Simulation summary

| Formula | Symmetry | Functional | Remark | Magnetic moment [μB/atom] |
|---|---|---|---|---|
| tetragonal cadmium beryllium oxide Cd3BeO4 | I-42m | r2SCAN | - | 0.00 |
| A15 Nb3Bi | - | r2SCAN+rVV10 | - | 0.00 |
| monoclinic Ba(BF4)2 | C2/m | r2SCAN+rVV10 | - | 0.00 |
| orthorhombic NdGeF | Cmcm | r2SCAN | 4f moments left out | 0.00 |
| monoclinic Ba2TiOF6 | Cc | r2SCAN+U+rVV10 | - | 0.00 |
| rock-salt TiN | Fm-3m | r2SCAN | - | 0.00 |
| tetragonal indium oxide InO | I4/mmm | HSEsol | - | 0.00 |
| vacancy-ordered double perovskite Cs2WCl6 | Fm-3m | r2SCAN+rVV10 | the magnetic order is undecided | 0.00 |
| orthorhombic barium yttrium indium telluride Ba2YInTe5 | Cmc21 | HSE06 | - | 0.00 |
| orthorhombic zirconium niobium carbide Zr2NbC3 | Pnma | r2SCAN | - | 0.00 |
| ThCr2Si2-type BaPd2As2 | - | r2SCAN | - | 0.00 |
| rhombohedral indium tin telluride InSnTe | R-3m | r2SCAN | - | 0.00 |
| cubic RbCaF3 | - | r2SCAN | - | 0.00 |
| orthorhombic CaPdSn2 intermetallic | Cmcm | r2SCAN | - | 0.00 |
| V3Co | Pm-3n | r2SCAN+rVV10 | - | 0.00 |
| Tl2SnO3 | Pnma | r2SCAN | - | 0.00 |